Computed values

[r²SCAN] C_O with added H near the a-Al2O3/a-InGaZn4O7 interface, in the amorphous InGaZn4O7, 6.6 Å away from interface 1 (remark: one site in one model; shallow levels aren't counted; the passivant doesn't stay bonded at the defect; includes a wider rearrangement of the stack; its depth differs with its charge): stable charge state q at EF = EV (amorphous InGaZn4O7) = 7 e, thermodynamically stable charge state for EF at the a-InGaZn4O7 CBM = 5 e
[r²SCAN] Al3Ir (P63/mmc), free-standing 0.46 nm thick (10-10) film, 4 atomic layers, both faces Al-terminated, 300 K, current along [0001] (remark: not checked against measurements; partly reconstructed from the ideal cut): Sharvin conductance per unit width = 3.81 G₀/nm, ballistic conductance per unit cross-sectional area = 0.640 ×10¹⁵ S/m², conductance per unit cross section relative to bulk in the ballistic limit = 1.92, ratio of electrical conductivity to that of the bulk for a common constant relaxation time = 2.07
[ωB97M-V/SMD//B3LYP-D4 with no outer waters] aqueous [Ce(C2H6O7P2)(H2O)6]⁺ ion, capped square antiprismatic, doublet, ligand bound by 1 alcohol OH and 2 phosphoryl O, protonated at coordinated alcohol O and phosphoryl O ×2; ligand, in any protonation state: 1-hydroxyethane-1,1-diphosphonate: WBO_min(Ce–O_P) = 0.40, maximal Wiberg bond index from Ce to a ligand phosphoryl O atom = 0.45, bond order (Wiberg) between Ce and the ligand alcohol OH = 0.23, smallest Wiberg bond order among the Ce–OH2 bonds = 0.27, highest WBI among the Ce–H2O bonds = 0.29
[CCSD(T)//ωB97X-D3(BJ)] gas-phase ligand-exchange reaction Ga(C2H5)3 + SiH3N(CH3)2 → Ga(N(CH3)2)(C2H5)2 + SiH3CH2CH3 (remark: not checked against measurements): heat of reaction ΔH at 298 K = -21.6 kJ/mol
[transition-state theory on RPBE//r2SCAN+rVV10] α-cristobalite SiO2(101) with 4.9 single silanols per nm², reaction O-Fe(acac)2* + H2O → O-Fe(OH)(acac)* + Hacac (co-reactant's ligand exchange; following O-H* + Fe(acac)3 → O-Fe(acac)2* + Hacac; the grafted Fe is bonded to one O of the surface), 1.63 nm² cell (remark: r2SCAN+rVV10 missed its lab check on barriers; a higher saddle may lie on the way; a lower path may exist): log10[k(300 °C)/s⁻¹], starting from the adsorbed state = 8.4, log10[k(400 °C)/s⁻¹], starting from the adsorbed state = 9.0
[RPBE//rev-vdW-DF2] reaction Cu(hfac)(cod)(g) + 2 Al(C2H5)3(g) → CuAl2(s) + cod(g) + 3/5 CHCCHCCF2(g) + 6 C2H4(g) + 2 CO(g) + 1/2 H2(g) + 24/5 HF(g), cod: 1,5-cyclooctadiene, hfac: hexafluoroacetylacetonate (remark: this method missed its lab check, putting depositions too far uphill): electronic energy change of the reaction, ΔE = 5.03 eV, reaction free energy at 200 °C with each gas at 1 bar = -4.17 eV, reaction free energy at 300 °C with each gas at 1 bar = -5.91 eV, reaction free energy at 400 °C with each gas at 1 bar = -7.64 eV
[HSE] HfZrO4 (Pc), Si_{Hf}–V_{O} complex, polar orthorhombic phase, Hf and Zr in alternate (001) planes, charge +1, spin 1/2, on the O site with 2 Hf and 2 Zr at a mean 2.19 Å, about C1 symmetry, nucleus: O with 2 Hf at 2.14 to 2.20 Å and 2 Zr at 2.15 to 2.26 Å, 2.2 Å from the atom with the most spin (remark: this charge is never the stable one): p contribution to the site's PAW-sphere spin magnetisation = 0.011 electrons
[r2SCAN+rVV10//rev-vdW-DF2] reaction Ni(CH3C(O)CHC(CH2)O)(acac)* → Ni(acac)* + CH3C(O)CHC(CH2)O* on Al-terminated NiAl(100), acac: acetylacetonate (remark: this method puts whole depositions too far uphill): ΔrE for separately adsorbed species = -1.04 eV
[r2SCAN-D4//ωB97X-D3(BJ)] gas-phase dissociative electron attachment e⁻ + Sn(MeCp)2 → Sn(MeCp)⁻ (rearranged) + MeCp (remark: not checked against measurements): 0 K thermochemical threshold energy = 1.61 eV
[r²SCAN] zinc-blende ZnSe (F-43m), Al on Zn's site next to interstitial H, charge 0, C3v symmetry, local vibrational mode: the highest of 3, mainly a stretch of Al-H: mode frequency (harmonic) = 1714 1/cm, harmonic wavenumber for a supercell of 64 lattice sites with single-k-point sampling = 1716 1/cm, harmonic frequency with the defect's H replaced by D = 1229 1/cm
[GGA-PBEsol] Cr diffusion along the (10-12)[1-210] symmetric tilt grain boundary in hcp Ru (remark: the same calculation in r2SCAN missed its lab check): diffusion activation energy along [1-210], including any defect formation = 3.90 eV, diffusion activation energy along [10-1-1], including any defect formation = 4.35 eV
[r2SCAN-D4/SMD//B3LYP-D4] the aqueous cleavage of the Al-N bond of AlCl2(H2O)-NH2 (a cluster model of AlN) by H3PO4, 3 further explicit waters, etchant at 1 mol/L, a path on which the metal first binds the new group (remark: this method missed its lab check; includes the metal's uptake of water; the metal may hold too few waters): G(product complex) − G(separated reactants) at 25 °C = -57.3 kJ/mol